[r2SCAN] interstitial O near the monoclinic HfO2(001)/amorphous SiO2 interface, 5.1 Å into the monoclinic HfO2 from interface 2, bonded to 3 Hf + 1 O at charge +2, bonded to 3 Hf at charge -2 (remark: one site in one model; the defect moves or rebonds away from this site; not converged with the cell's size; the same calculation in HSE06 missed its lab check): height of the +2/0 charge-state transition level above the valence band maximum of monoclinic HfO2 = 0.23 eV